First-principles data

| crystal | space group | system | method | result |
|---|---|---|---|---|
| Sc$_{10}$Zr$_5$Ru$_{10}$Ag$_9$Si(001) surface | I4 | - | the study of adsorption in BEEF-vdW (on RPBE's structures) | spread of the adsorption energy of H over BEEF-vdW's ensemble 0.11 eV; spread of the adsorption energy of CO over BEEF-vdW's ensemble 0.14 eV; spread of the adsorption energy of H less that of CO over BEEF-vdW's ensemble 0.08 eV |
| tantalum molybdenum sulfide TaMoS$_3$ | P2$_1$/m | (10-1) facet, slab: large | the study of adsorption in BEEF-vdW (on RPBE's structures) | spread of the adsorption energy of H over BEEF-vdW's ensemble 0.10 eV; spread of the adsorption energy of N over BEEF-vdW's ensemble 0.20 eV; spread of the adsorption energy of H less that of N over BEEF-vdW's ensemble 0.13 eV |
| palladium zinc silicide Pd$_2$ZnSi | P2$_1$ | (10-2) facet, slab: large | the study of adsorption in BEEF-vdW (on RPBE's structures) | spread of the adsorption energy of H over BEEF-vdW's ensemble 0.10 eV; spread of the adsorption energy of CO over BEEF-vdW's ensemble 0.12 eV; spread of the adsorption energy of H less that of CO over BEEF-vdW's ensemble 0.07 eV |
| platinum telluride PtTe | R-3m | (0001) facet, slab: large | the study of adsorption in BEEF-vdW (on RPBE's structures) | spread of the adsorption energy of H over BEEF-vdW's ensemble 0.14 eV; spread of the adsorption energy of OOH over BEEF-vdW's ensemble 0.31 eV; spread of the adsorption energy of H less that of OOH over BEEF-vdW's ensemble 0.19 eV |
| MgPdCd2 | I4/mmm | (112) surface, slab: large | the study of adsorption in BEEF-vdW (on RPBE's structures) | spread of the adsorption energy of H over BEEF-vdW's ensemble 0.09 eV; spread of the adsorption energy of CO over BEEF-vdW's ensemble 0.15 eV; spread of the adsorption energy of H less that of CO over BEEF-vdW's ensemble 0.09 eV |
| Ta$_3$SiC(130) surface | Cmcm | - | the study of adsorption in BEEF-vdW (on RPBE's structures) | spread of the adsorption energy of H over BEEF-vdW's ensemble 0.06 eV; spread of the adsorption energy of N over BEEF-vdW's ensemble 0.29 eV; spread of the adsorption energy of H less that of N over BEEF-vdW's ensemble 0.26 eV |
| CsCl-type RuSi(110) surface | - | slab: large | the study of adsorption in BEEF-vdW (on RPBE's structures) | spread of the adsorption energy of H over BEEF-vdW's ensemble 0.11 eV |
| Fe2Al | P-3m1 | (01-11) surface | the study of adsorption in BEEF-vdW (on RPBE's structures) | spread of the adsorption energy of H over BEEF-vdW's ensemble 0.06 eV; spread of the adsorption energy of Cl over BEEF-vdW's ensemble 0.16 eV; spread of the adsorption energy of H less that of Cl over BEEF-vdW's ensemble 0.16 eV |
| nickel boride Ni$_2$B | I4/mcm | (101) facet | the study of adsorption in BEEF-vdW (on RPBE's structures) | spread of the adsorption energy of H over BEEF-vdW's ensemble 0.06 eV |
| titanium tantalum carbide Ti$_7$TaC$_8$ | Fm-3m | (100) facet | the study of adsorption in BEEF-vdW (on RPBE's structures) | spread of the adsorption energy of H over BEEF-vdW's ensemble 0.11 eV; spread of the adsorption energy of OH over BEEF-vdW's ensemble 0.31 eV; spread of the adsorption energy of H less that of OH over BEEF-vdW's ensemble 0.37 eV |
| intermetallic Ti$_3$ZnGa$_6$Al$_2$(113) surface | P4/mmm | slab: large | the study of adsorption in BEEF-vdW (on RPBE's structures) | spread of the adsorption energy of H over BEEF-vdW's ensemble 0.06 eV; spread of the adsorption energy of N over BEEF-vdW's ensemble 0.34 eV; spread of the adsorption energy of H less that of N over BEEF-vdW's ensemble 0.32 eV |
| tungsten chromium arsenide WCrAs$_4$ | C2/m | (001) facet, slab: large | the study of adsorption in BEEF-vdW (on RPBE's structures) | spread of the adsorption energy of H over BEEF-vdW's ensemble 0.20 eV |